GGA-PBEsol run on RbGaO2 (I-42d) finished: elastic constant C13 = 53.89 GPa, elastic constant C33 = 66.41 GPa, elastic constant C44 = 35.19 GPa, Poisson's ratio (Hill average) = 0.314, longitudinal speed of sound in a polycrystal = 4.694 km/s, transverse speed of sound in a polycrystal = 2.445 km/s
rev-vdW-DF2 run on ZrPdIn2 (P4/mmm) finished: elastic constant C13 = 96.12 GPa, elastic constant C33 = 133.9 GPa, elastic constant C44 = 69.89 GPa, Poisson's ratio (Hill average) = 0.326, longitudinal speed of sound in a polycrystal = 4.314 km/s, transverse speed of sound in a polycrystal = 2.192 km/s
N12 run on ordered Ba₀.₅Ca₀.₅O (P6₃/mmc, hexagonal) finished: elastic constant C13 = 47.05 GPa, elastic constant C33 = 190.8 GPa, elastic constant C44 = 43.65 GPa, Poisson's ratio (Hill average) = 0.276, longitudinal speed of sound in a polycrystal = 5.399 km/s, transverse speed of sound in a polycrystal = 3.003 km/s
GGA-PBEsol run on ordered Mg₀.₅Hg₀.₂₅Zn₀.₂₅S (P4̄m2, tetragonal) finished: elastic constant C13 = 55.09 GPa, elastic constant C33 = 77.01 GPa, elastic constant C44 = 27.35 GPa, Poisson's ratio (Hill average) = 0.358, longitudinal speed of sound in a polycrystal = 4.651 km/s, transverse speed of sound in a polycrystal = 2.186 km/s
GGA-PBEsol run on ZnIrF₆ (R3̄, rhombohedral) finished: elastic constant C13 = 32.71 GPa, elastic constant C33 = 82.66 GPa, elastic constant C44 = 36.55 GPa, largest spin moment on one atom = 0.547 μB, Poisson's ratio (Hill average) = 0.223, longitudinal speed of sound in a polycrystal = 3.238 km/s
GGA-PBEsol run on SrNiCu₂ (R3m, rhombohedral) finished: elastic constant C13 = 20.54 GPa, elastic constant C33 = 107.0 GPa, elastic constant C44 = 13.02 GPa, Poisson's ratio (Hill average) = 0.304, longitudinal speed of sound in a polycrystal = 4.252 km/s, transverse speed of sound in a polycrystal = 2.255 km/s
GGA-PBEsol run on CuPtF6 (R-3) finished: elastic constant C13 = 36.47 GPa, elastic constant C33 = 88.89 GPa, elastic constant C44 = 14.98 GPa, largest spin moment on one atom = 0.660 μB, Poisson's ratio (Hill average) = 0.324, longitudinal speed of sound in a polycrystal = 3.023 km/s
GGA-PBEsol run on In₃Al₄P₃As₄ (R3m, rhombohedral) finished: elastic constant C13 = 38.52 GPa, elastic constant C33 = 134.3 GPa, elastic constant C44 = 30.87 GPa, Poisson's ratio (Hill average) = 0.282, Vickers hardness (empirical estimate) = 5.345 GPa, longitudinal speed of sound in a polycrystal = 5.273 km/s
GGA-PBEsol run on RbKS (P4/nmm) finished: elastic constant C13 = 14.45 GPa, elastic constant C33 = 36.94 GPa, elastic constant C44 = 6.89 GPa, Poisson's ratio (Hill average) = 0.305, longitudinal speed of sound in a polycrystal = 3.304 km/s, transverse speed of sound in a polycrystal = 1.750 km/s
r²SCAN run on TiSiC2 (P63mc) finished: elastic constant C13 = 122.5 GPa, elastic constant C33 = 277.3 GPa, elastic constant C44 = 61.19 GPa, Poisson's ratio (Hill average) = 0.302, longitudinal speed of sound in a polycrystal = 9.249 km/s, transverse speed of sound in a polycrystal = 4.923 km/s
vdW-DF-cx run on AuSnSb (P3m1) finished: elastic constant C13 = 67.73 GPa, elastic constant C33 = 85.35 GPa, elastic constant C44 = 40.79 GPa, Poisson's ratio (Hill average) = 0.393, longitudinal speed of sound in a polycrystal = 3.060 km/s, transverse speed of sound in a polycrystal = 1.286 km/s
GGA-PBEsol run on K2MgSnS4 (I-42m) finished: elastic constant C13 = 8.62 GPa, elastic constant C33 = 91.16 GPa, elastic constant C44 = 10.82 GPa, Poisson's ratio (Hill average) = 0.256, longitudinal speed of sound in a polycrystal = 3.965 km/s, transverse speed of sound in a polycrystal = 2.272 km/s